Calculated properties

When TaNb2WS8 in Imm2 is calculated with r2SCAN+D3(BJ), the formation energy is -1.18 eV atom⁻¹.
We ran r²SCAN on Mg₃MnSn₂Br₁₈ in P-1, triclinic and found that its directionally averaged hole effective mass (harmonic mean) is 0.731 m_e, its highest spin magnetic moment among all atomic sites is 3.343 μ_B and its mixing energy relative to MgSnBr₆ and MgMnBr₆ in the R-3 structure is 3.899 meV atom⁻¹.
We ran MS-B86bl on the (100) surface of BaNi₃P₂ in C2/m, monoclinic (19.8 Å slab) and found that its near-Fermi-level density of states (DOS, window half-width ≈ 0.2 eV) is 0.703 states/eV per atom.
We ran MS0 on the (0001) surface of molybdenum digermanide in P6₂22, hexagonal (9.0 Å slab) and found that its theoretical band-gap energy is 0.00 eV. In experiments on bulk MoGe2 (phase not stated), the band gap is 0 eV (metallic, no gap).
When BaIrRh₂In₄ in R-3m, rhombohedral is calculated with r2SCAN+SOC (remark: doubtful: it includes the strain energy of another functional's geometry), the formation energy is -0.41 eV atom⁻¹.
We ran HSE06 on a (010) film of Pt5In (about 8 Å thick ({110} on the underlying cubic axes), with Rh for the outermost Pt) (remark: doubtful) and found that its work function is 4.29 eV.
When the (110) surface of sodium tetrafluoroaluminate in Cmcm, orthorhombic (3.5 Å slab) is calculated with PBEsol, the E_surf is 0.50 J/m^2.
When the (001) surface of ZrP2O7 in Pnnm (8.2 Å film) is calculated with HSE06, the theoretical band-gap energy is 3.43 eV.